* ZrGa$_2$ [I4/mmm]: r2SCAN meta-GGA magnetization M 0.00 Bohr magnetons per atom
* BaCdO$_2$ [Pnma]: r2SCAN meta-GGA magnetization M 0.00 Bohr magnetons per atom